Computed values

r2SCAN meta-GGA gives Al-site vanadium in alpha-AlF3 [R-3c, #167] a Bader charge of the V atom (defect charge +2) of 2.66 e, a Bader charge of the V atom (defect charge +1) of 2.47 e, a Bader charge of the V atom (defect charge 0) of 2.16 e and a Bader charge of the V atom (defect charge -1) of 1.63 e.